Computed values

compound & system & theory & lower bound on the transition state's imaginary frequency [cm-1] \\
\hline
α-cristobalite SiO$_2$(101) with a single-silanol density of 4.9 nm⁻² & reaction O-AlMe2* + glycol → O-AlMe(OCH2CH2OH)* + CH4 (co-reactant's ligand exchange; following O-H* + AlMe3 → O-AlMe2* + CH4; the grafted Al is bonded to one O and one OH of the surface), simulation cell of area 1.63 nm² & r2SCAN+rVV10 & 1036 \\